| Crystal | Symmetry | Method | Result |
|---|---|---|---|
| Rh2AuZn3 | P4/mmm | DFT (r2SCAN) | bulk modulus 171 GPa |
| orthorhombic V3W3Mo2 | Immm, #71 | DFT (r2SCAN) | states at the Fermi level per eV per atom of its element (V 3d) 0.52; states at the Fermi level per eV per atom of its element (W 5d) 0.34; states at the Fermi level per eV per atom of its element (Mo 4d) 0.32 |
| orthorhombic Y3Co2Ga9 | Immm, #71 | DFT (r2SCAN) | mean Bader charge (Y) 1.59 e; mean Bader charge (Co) -0.39 e; mean Bader charge (Ga) -0.44 e |
| tetragonal SmPd2Si2 | I4/mmm, #139 | DFT (r2SCAN) | states at the Fermi level per eV per atom of its element (Sm 5d) 0.58; states at the Fermi level per eV per atom of its element (Pd 4d) 0.30; states at the Fermi level per eV per atom of its element (Si 3p) 0.31 |